First-principles data

formula & space group & system & theory & result \\
\hline
RuSc$_{5}$ & Cmmm, orthorhombic & - & r2SCAN meta-GGA & total magnetic moment per atom 0.00 μB/atom \\
chalcopyrite ZnGeSb$_{2}$ & - & - & r2SCAN+rVV10 & density ρ 5.65 g/cc; decomposition energy (negative if stable) 15 meV atom⁻¹; cohesive energy of the solid 2.86 eV/atom \\
Ga$_{2}$CaN$_{2}$ & R-3m, rhombohedral & - & strained cells' stresses (r2SCAN) & longitudinal elastic stiffness given to AMSET 268 GPa \\
Sc$_{4}$AsTe$_{3}$ & P6$_{3}$/mmc, hexagonal & - & r2SCAN+rVV10 & ratio of the second-largest to the largest principal plasma energy 1; solar absorptance of a flat surface 60 %; plasmonic quality factor −ε$_{1}$/ε$_{2}$ at 800 nm 0.00; optical reflectivity at a wavelength of 800 nm 35 %; ΔR between polarizations at 800 nm 2 points \\
Bi$_{3}$Sc$_{4}$Se & R-3m, rhombohedral & - & r2SCAN+rVV10 & total magnetic moment per atom 0.00 μB/atom \\
GdMn6Ge6 & P6/mmm & (11-20) surface & r2SCAN meta-GGA & surface energy per unit area 1.36 J/m² \\
In$_{5}$Pd$_{2}$Sc$_{4}$ & Pbam, orthorhombic & (110) slab & r2SCAN meta-GGA & work function φ 4.07 eV \\
Hg2SiF5 & Cm & (100) surface & r2SCAN+rVV10 & surface energy per unit area 0.44 J/m² \\
AlIn$_{3}$As$_{4}$ & P-43m, cubic & - & r2SCAN+rVV10 & shear modulus 32 GPa; Young's modulus 82 GPa \\
trirutile Cr$_{2}$TeO$_{6}$ & - & (110) slab & r2SCAN meta-GGA & surface energy per unit area 1.25 J/m² \\
Ni$_{4}$ZrP$_{2}$ & P4$_{2}$/mnm, tetragonal & - & r2SCAN meta-GGA & cell volume per atom 12.0 Å3/atom \\
NiSrAs$_{2}$ & Cmcm, orthorhombic & - & r2SCAN meta-GGA & total magnetic moment per atom 0.00 μB/atom \\